Computed values

## hydroxylated (001) surface of anatase TiO2 with 4.7 terminal OH groups per nm², Ti atom (in ClHOTi; bonded to O and Cl, and to 2 O of the surface) of the adsorbed product of the step (O)2TiCl2* + H2O → (O)2TiCl(OH)* + HCl (earlier: TiCl4 binds at O-H and loses Cl as HCl, then the grafted group loses Cl as HCl to another O-H), areal coverage of 0.78 per square nanometer
r²SCAN+rVV10 results
remark: the real surface's full reconstruction is left out; the product may have lower forms
d_Ti-O: 1.81 Å
d_Ti-Cl: 2.23 Å
length of the shortest bond from titanium to surface oxygen: 1.77 Å
max. Ti-O bond length (adsorbate-substrate): 1.78 Å
vertical position with respect to the top non-H surface atom prior to adsorption: 1.1 Å